{"compound": "triclinic V₂SiSe₅", "space_group": "P1̄", "method": "r2SCAN+rVV10", "average volume per atom [Å³/atom]": 22.9}
{"compound": "tetragonal Cu₅Sn₂Ta₂Te₁₀", "space_group": "P4̄", "method": "r2SCAN+rVV10", "average volume per atom [Å³/atom]": 28.2}
{"compound": "monoclinic InGa₂Ge₃", "space_group": "Cm", "method": "r2SCAN", "average volume per atom [Å³/atom]": 22.2}
{"compound": "orthorhombic Sr₂WO₄S", "space_group": "Pna2₁", "method": "r2SCAN", "average volume per atom [Å³/atom]": 16.8}